DFT results

According to PBEsol, europium incorporated on the strontium sublattice ($\mathrm{Eu_{Sr}}$) in Ba$_{3}$SrPt (space group R$\bar{3}$m) (1/7 substitution) has a lattice constant a of 8.771 Å, a lattice constant c of 10.73 Å, a mean distance from the doped site to its 12 nearest neighbours of 4.359 Å and a change in volume per atom of -0.237 %. According to AM05, the (100) surface of TiNb7 (space group I4/mmm) (4.6 Å film) (remark: doubtful) has a density of states within about 0.2 eV of the Fermi level of 1.390 states/eV per atom. At the r²SCAN+D3(BJ) level, arsenic incorporated on the tellurium sublattice ($\mathrm{As_{Te}}$) (site 4 of 4) in ordered Hg$_{0.125}$Zn$_{0.875}$S$_{0.5}$Te$_{0.5}$ (space group P3m1) (1/12 substitution) (remark: doubtful) shows a net spin moment of the cell of 0.052 μB and a largest spin moment on one atom of 0.015 μB. At the HSE06 level, Cr$_{2}$RhN (space group R3m) (remark: doubtful: it includes the strain energy of another functional's geometry) shows a formation energy of 0.34 eV/atom. At the HSEsol level, the (11-20) surface of TlO3Cl (space group R3m) (6.0 Å film) shows a computed smallest direct gap of 5.840 eV. At the OFR2 level, ordered In$_{0.5}$Ga$_{0.5}$NbO$_{4}$ (space group P2) shows a formation energy of -2.40 eV/atom. According to HSE06, sulfur incorporated on the iodine sublattice ($\mathrm{S_{I}}$) in Sr$_{2}$ZnO$_{2}$I$_{2}$ (space group C2/m) (1/12 substitution) has a lattice constant a of 11.64 Å, a lattice constant b of 4.173 Å, a lattice constant c of 8.572 Å and a change in volume per atom of -0.338 %. According to HSE06, Ga$_{2}$BiSb (space group P$\bar{4}$m2) (remark: doubtful: it includes the strain energy of another functional's geometry) has an energy of mixing from GaSb and GaBi in the F-43m structure of 7.243 meV/atom. According to HSE06, a (100)-oriented Cu$_{2}$SiSe$_{3}$ surface (space group Cmc2$_{1}$) (film thickness 5.7 Å) has a computed smallest direct gap of 2.558 eV. At the HSE12s level, a (010)-oriented PtPd$_{5}$GeSi$_{2}$ surface (space group Amm2) (film thickness 5.6 Å) (remark: doubtful: the k-mesh, or the interpolation on it, may be too coarse) shows a work function of 4.63 eV. According to r²SCAN, Zn$_{2}$HfSnO$_{6}$ (space group P2$_{1}$/c) has a mean distance from Hf to its 6 nearest neighbours of 2.078 Å and a mean distance from Sn to its 6 nearest neighbours of 2.070 Å. At the r²SCAN+SOC level, Ba$_{3}$SrBi$_{2}$S (space group Immm) shows a hole mass (harmonic mean over directions) of 0.208 m_e.